At the r2SCAN+rVV10 level, Au1 Br4 K2 (space group P2/m, #10) shows a ρ_calc of 4.25 g cm⁻³, an energy relative to competing phases of 59 meV per atom and a cohesive energy Ec of 2.83 eV/atom.
At the r2SCAN+rVV10 level, As2 Sc2 Se2 Zr1 (space group P2₁/m, #11) shows an E_form of -1.6 eV/atom.
According to PBEsol, quasi-harmonic to first order, Cu1 Ni1 Yb2 (space group Amm2, #38) has an αL (directional mean, 300 K, PBEsol) of 12.4 ppm/°C, an average linear thermal expansion coefficient from 300 to 1000 K calculated with PBEsol of 13.1 ppm/°C and a PBEsol Grüneisen parameter γ at room temperature of 1.03.
According to DFT-PBE, Dy1 In1 Rh1 (space group P6̄2m, #189) has a K0 of 99 GPa.